Computed values

According to HSE06 hybrid DFT, a carbon dopant on an oxygen site in α-quartz silica (charge +1, spin 1/2, about C1 symmetry, nucleus: O with 2 Si at 1.60 to 1.61 Å, 2.63 Å from the atom with the most spin) (remark: this charge is never the stable one) has a ¹⁷O isotropic hyperfine coupling constant of -25.2 MHz, a uniaxial hyperfine constant b of the oxygen-17 nucleus (A∥ = a + 2b) of -2.76 MHz, a ¹⁷O quadrupolar coupling constant C_Q of -4.38 MHz, a η of 0.32, a Voronoi spin population of the atom of 0.021 electrons and an atomic s spin population ρ_s (PAW sphere) of 0.003 electrons.

At the PBEsol on HSE06 geometries level, a vacancy of Mg next to interstitial H in MgO (Fm-3m) (charge +1, spin 1, about Cs symmetry, nucleus: O with 5 Mg at 2.12 to 2.24 Å, with the most spin) (remark: HSE06, which gave the structure, may spread the hole too far) shows a ¹⁷O isotropic hyperfine coupling constant of -11.0 MHz, a uniaxial hyperfine constant b of the oxygen-17 nucleus (A∥ = a + 2b) of -31.6 MHz, a ¹⁷O quadrupolar coupling constant C_Q of -7.32 MHz and a Voronoi spin population of the atom of 0.482 electrons.

According to PBEsol on HSE06 geometries, a lanthanum dopant on an aluminum site in α-aluminum oxide (charge +1, spin 1/2, about C1 symmetry, nucleus: O with 4 Al at 1.84 to 1.99 Å, 2.75 Å from the atom with the most spin) has a ¹⁷O isotropic hyperfine coupling constant of -2.39 MHz, a uniaxial hyperfine constant b of the oxygen-17 nucleus (A∥ = a + 2b) of -5.15 MHz, a ¹⁷O quadrupolar coupling constant C_Q of 2.01 MHz and a Voronoi spin population of the atom of 0.031 electrons.

According to r2SCAN on HSE06 geometries, interstitial oxygen in monoclinic gallium(III) oxide (charge -1, spin 1/2, about Ci symmetry, nucleus: O with 3 Ga at 1.87 to 1.93 Å and 1 O at 2.13 Å, 2.13 Å from the atom with the most spin, mean of 2 alike) (remark: this charge is never the stable one; in a test radical the isotropic part was over 25% off the all-electron value) has a ¹⁷O isotropic hyperfine coupling constant of -57.5 MHz and a uniaxial hyperfine constant b of the oxygen-17 nucleus (A∥ = a + 2b) of -31.9 MHz.

At the HSE06 hybrid DFT level, W on Ti's site in rutile TiO2 (P42/mnm) (charge +1, spin 1/2, about D2h symmetry, nucleus: O with 1 W at 1.92 Å and 2 Ti at 2.05 Å, 1.92 Å from the atom with the most spin, mean of 2 alike) shows a ¹⁷O isotropic hyperfine coupling constant of 2.35 MHz, a uniaxial hyperfine constant b of the oxygen-17 nucleus (A∥ = a + 2b) of 1.28 MHz, a ¹⁷O quadrupolar coupling constant C_Q of 1.50 MHz, a η of 0.39, a Voronoi spin population of the atom of -0.006 electrons and an integrated p spin density inside the atomic PAW sphere of -0.013 electrons.

According to PBEsol on HSE06 geometries, interstitial O in monoclinic HfO2 (P21/c) (charge -1, spin 1/2, about C1 symmetry, nucleus: O with 1 O at 2.03 Å and 3 Hf at 2.08 to 2.20 Å, 2.03 Å from the atom with the most spin) (remark: this charge is never the stable one) has a ¹⁷O isotropic hyperfine coupling constant of -35.0 MHz, a uniaxial hyperfine constant b of the oxygen-17 nucleus (A∥ = a + 2b) of -60.4 MHz, a ¹⁷O quadrupolar coupling constant C_Q of -3.81 MHz and a Voronoi spin population of the atom of 0.373 electrons.

According to DD-PBE0 on HSE06 geometries, a magnesium dopant on a zinc site neighboring a zinc-on-gallium antisite in IGZO (P2/m) (Ga and Zn ordered in rows, charge 0, spin 1/2, about C1 symmetry, nucleus: O with 1 Ga at 1.89 Å, 2 Zn at 1.99 Å and 1 Mg at 2.10 Å, 2.81 Å from the atom with the most spin) has a ¹⁷O isotropic hyperfine coupling constant of -4.13 MHz, a uniaxial hyperfine constant b of the oxygen-17 nucleus (A∥ = a + 2b) of -5.34 MHz, a ¹⁷O quadrupolar coupling constant C_Q of 4.12 MHz and a Voronoi spin population of the atom of 0.028 electrons.

According to PBEsol on HSE06 geometries, an arsenic dopant on a zirconium site in monoclinic zirconium dioxide (P2_1/c) (charge -2, spin 1/2, about C1 symmetry, nucleus: O with 3 Zr at 2.06 to 2.17 Å, 3.34 Å from the atom with the most spin) (remark: this charge is never the stable one) has a ¹⁷O isotropic hyperfine coupling constant of -8.95 MHz, a uniaxial hyperfine constant b of the oxygen-17 nucleus (A∥ = a + 2b) of -2.66 MHz and a Voronoi spin population of the atom of 0.035 electrons.